[r2SCAN] TaO2 (P21/c), (100) surface: surface energy = 1.41 J/m²